Calculated properties

orthorhombic titanium(II) selenide (TiSe) (Pnma), (100) facet, 12.8-Å-thick slab / DFT-PBEsol / work function: 4.8 eV
monoclinic NbPdSe₆Ta (Cm), 2D sheet, 2 monolayers / PBE+D3(BJ) / work function: 5.2 eV
clausthalite (lead(II) selenide), (110) facet, 6.5-Å-thick slab / revPBE / work function: 4.0 eV
MoReS4 (Cm), sheet, 2 layers / PBE+D3(BJ) / work function: 4.4 eV